Computed values

| Crystal | Symmetry | Theory | Average electron velocity over the first 50 nm at 300 kV/cm [10⁷ cm/s] | Drift velocity of electrons in an electric field of 300 kV/cm [10⁷ cm/s] |
|---|---|---|---|---|
| orthorhombic strontium zinc oxide | Pnma, #62 | ensemble Monte Carlo (on r²SCAN's valleys corrected by HSE06) | 1.595 | 1.67 |